DFT results

Within r2SCAN+rVV10, the (001) surface plane of In1 La1 Na2 Pb4 [I4/mmm] is found to have a work function of 2.2 eV. Ba2 F4 Te1 Zn1 [Pm] was studied in HSE06, where its computed least direct gap equals 2.69 eV and its computed band gap with spin-orbit coupling equals 2.52 eV. Al25 Cu5 S39 Te1 [P1] was studied in r2SCAN+rVV10, where its density equals 2.76 g/cm³, its energy above competing phases equals 43 meV/atom and its cohesive energy equals 4.51 eV/atom. The (100) surface plane of Au4 Cu1 Ta5 [Cmmm] was studied in PBEsol, where its surface energy equals 1.7 J/m2. BaTi3Bi5 [P6/mmm] was studied in r2SCAN+rVV10, where its volume equals 28 Å³/atom. Within r2SCAN, a neutral O vacancy in Sc2TeO6 [P321] (O-rich) is found to have a formation energy of 3.5 eV. Within r2SCAN+rVV10, CsSc3Zr4N8 [P2/m] is found to have a density of 5.95 g/cm³, an energy above competing phases of 14 meV/atom, a cohesive energy of 6.66 eV/atom and a states at Fermi level of 0.14 per eV per atom. Within r2SCAN+rVV10, a neutral aluminum vacancy defect in ordered Ga0.5Al0.5Sb [P-4m2] is found to have a change of the net moment by a vacancy of 0.00 μB. Al4 Co1 Sr1 [Pmma] was studied in r2SCAN, where its shear modulus equals 50 GPa and its Young's modulus equals 118 GPa. Y4Hf5N10 [P2/m] was studied in LDA, where its formation energy equals -2.0 eV/atom. Li12Mg3Zr6N14 [P-3] was studied in r2SCAN, where its bulk modulus equals 138 GPa. I1 La1 [P-6m2] was studied in r2SCAN, where its formation energy equals -1.2 eV/atom.